Simulation summary

1. monoclinic P21/c Hf₀.₅Zr₀.₅O₂ (001) film sandwiched between short-circuited W(110) electrodes, 8 cation planes thick, ordered alloy, clamped to the polar phase's lattice, twofold axis a along the polar phase's long axis, bcc W strained to fit the film, abrupt single-domain model: RPBE on r²SCAN+rVV10 geometries (remark: not checked against measurements) energy difference ΔE with respect to the equivalent polar-film capacitor -54 meV per formula unit, part of the energy relative to the polar capacitor that comes from the two interfaces and the field 0.20 J/m²